Calculated properties

Within PBEsol, rhombohedral Cd3Zn2Se2Te3 (R3m) is found to have an average electron effective mass of 0.06 m_e.

triclinic Ag2CuPO4 (P1) was studied in PBEsol, where its average electron effective mass equals 1.06 m_e.

Within r²SCAN, zinc aluminate spinel (Fd-3m) (strained +3% in shear between [001] and [110]) is found to have an average electron effective mass of 0.37 m_e.

Within TASK, AuHg2GaSe3S (Cm) is found to have an average electron effective mass of 0.09 m_e.